Simulation summary

Within r²SCAN, the coincidence interface of Rh(111) with bcc Ta(110) (near-coincidence match 6:5, rotated through 19.5°, Ta layer strained in plane by -0.4% and -2.4%) (remark: an idealized interface) is found to have a lowest formation energy of an interfacial Rh vacancy (against bulk Rh) of 0.54 eV and a lowest formation energy of an interfacial Rh interstitial (against bulk Rh) of 5.57 eV.